Calculated properties

thallium gallium ditelluride (TlGaTe2) (space group I4/mcm); r²SCAN+rVV10; density: 7.14 g/cm³; energy above competing phases: -75 meV/atom; cohesive energy: 3.02 eV/atom
AcAsS (space group P21/m); DFT (r2SCAN); density: 6.93 g/cm³; energy above competing phases: -84 meV/atom; cohesive energy: 5.01 eV/atom